crystal; symmetry; functional; result
TeSe2; C2; r²SCAN+rVV10; 46 component of the elastic stiffness tensor in Voigt notation -11.9 GPa
Ca2AuSb; Amm2; r²SCAN+rVV10; "dip position in the reflection spectrum 420 nm; R_min at the reflectivity dip 39 %"
BaNiIn4; Cmcm; r²SCAN; "450 nm reflectance 60 %; 550 nm reflectance 63 %; 633 nm reflectance 66 %; 650 nm reflectance 67 %"
IrSi3P2; P1; r²SCAN; electron effective mass 0.33 m_0
Ca3In11; Immm; r²SCAN; "nearest-neighbour In–In distance 2.83 Å; minimum Ca–In interatomic distance 3.42 Å"
C11H14O4; P21; r²SCAN+rVV10; atomic volume 8.1 A^3/atom
NaBaSbSe3; P21/c; r²SCAN+rVV10; "effective electron mass at 4° to the a direction 0.19 m_0; electron mass parallel to the b-axis 1.6 m_0; conduction-band effective mass at 4° from the normal to the (001) plane 2.7 m_0"
MnSn2S4; Imma; r²SCAN; m(Mn) 4.11 μB